formula	symmetry	system	method	remark	work function [eV]
YZnRhGe2	I-4m2	(100) slab, 6.0 Å thick layer	HSE12s	-	4.26
Sc2O	P-3m1	(11-20) surface, 8.0 Å film	HSE06	-	3.25
AgCu5	Cmmm	(100) slab, 10.9 Å thick layer	PBEsol	-	4.64
MoCo2Al	P4/mmm	(110) slab, 7.6 Å thick layer	HSE06	-	4.57
InGaAsSb	P4mm	(110) slab, 16.1 Å thick layer	LDA	-	4.51
ZrNbCAs	P-3m1	(11-20) slab, 5.0 Å thick layer	HSE12s	-	3.94
InAl2C	P63/mmc	(10-10) slab, 5.4 Å thick layer	PBEsol	-	4.07
SrCaAuAl	Amm2	(010) surface, 8.7 Å film	PBEsol	-	2.95
WIr	P4/mmm	(110) slab, 5.8 Å thick layer	WC	-	4.90
Ta4Rh5	I4/mmm	(100) slab, 16.8 Å thick layer	PBEsol	-	4.38
Pu2Ni2In	P4/mbm	(100) slab, 7.1 Å thick layer	PBEsol	not the ground state	3.04
YScGe2	Pmc21	(010) slab, 5.6 Å thick layer	HSE06	-	3.34
V7W2Mo2	C2/m	(001) slab, 11.4 Å thick layer	HSE06	-	4.16
Pd3Cu2	P4/mmm	(101) slab, 10.8 Å thick layer	r2SCAN	-	4.80
Sc3Ga	-	(10-10) film, about 11 Å thick, with Ti for the outermost Sc	HSE06	doubtful	3.41
Sc3CuO	Cmcm	(110) slab, 9.4 Å thick layer	r2SCAN	-	3.14